chalcopyrite CdSiAs2, substitutional Mn impurity at the Cd site, substitution level 1/8 | r2SCAN | net μ_spin per cell: 5 Bohr magnetons | largest atomic spin magnetic moment: 4.374 Bohr magnetons
Mn3B2O6 [Pnnm], As substituting for O (site 2 of 2), 1 in 24 | r²SCAN+rVV10 (remark: not the ground state) | net μ_spin per cell: 59 Bohr magnetons | largest atomic spin magnetic moment: 4.453 Bohr magnetons
Mg2ZrO4 [I41/amd], substitutional Au impurity at the Mg site, substitution level 1/8 | r2SCAN | net μ_spin per cell: 1 Bohr magnetons | largest atomic spin magnetic moment: 0.525 Bohr magnetons
AlSCl [C2/m], substitutional P impurity at the S site, substitution level 1/12 | rev-vdW-DF2 | net μ_spin per cell: 1.003 Bohr magnetons | largest atomic spin magnetic moment: 0.307 Bohr magnetons